DFT results

We ran r2SCAN+rVV10 on Sn2Te3 (R-3m) and found that its plasma energy along the a direction is 3.92 eV, its plasma frequency along the b axis is 3.92 eV, its Drude plasma frequency for E ∥ c is 3.67 eV and its max. eigenvalue of the ωp tensor is 3.92 eV.